At the PBE0-D3(BJ)/SMD//B3LYP-D4 level, the aqueous-phase reaction Si(GeH3)(SiH3)(OH)-SiH3 + H2O (Si–Si cleavage, SiGe cluster model) (associative reaction in pure water with 3 more waters included explicitly, alternative to the lowest route found) (remark: this method missed its lab check) shows a maximum Gibbs energy rise from the reactants or any minimum to a later transition state at 25 °C of 107.5 kJ mol⁻¹.
According to HSE06 on r2SCAN geometries, C on P's site at the antiphase boundary on (110) in InP [F-43m] (after sliding sideways from the ideal structure, charge -1) (remark: not checked against measurements; the reference site may not be converged) has a ΔE_seg (site adjacent to the fault plane, nearest position, negative = segregation favored) of -0.199 eV.
According to PBEsol (partly with r2SCAN force constants) + T-matrix and Boltzmann transport, Li in an interstitial position in zincblende GeSi (ordered model, q = +1, n_def = 1×10²⁰ cm⁻³, without phonon-carrier scattering) (remark: the same calculation in r2SCAN missed its lab check on dopants that give free carriers; the real, disordered material conducts heat much less well) has a kL (T = 300 K, boundary scattering length 20 nm) of 8.46 W/(m·K), a kL (T = 300 K, boundary scattering length 100 nm) of 20.8 W/(m·K) and a kL (T = 300 K, boundary scattering length 1000 nm) of 48.1 W/(m·K).
According to r2SCAN, an O atom (bonded to 1 In and 3 Zn; 2.66 Å from the defect) at an O vacancy holding one H (charge -1; as H on metal; the missing O was bonded to 1 In, 1 Ga and 1 Zn; nearest metals In at 1.7 Å, Ga at 1.8 Å, Zn at 2.1 Å, Zn at 2.8 Å and Ga at 3.1 Å) in amorphous phase of InGaZnO4 (3 K/ps quench) (remark: such values missed their lab check; a learned potential made the glass; metals trap two of the electrons, and in HSE06 such forms are almost never as stable as charge +1) has a ¹⁷O quadrupolar coupling constant C_Q of -2.84 MHz and an asymmetry parameter η of the electric field gradient tensor of 0.76.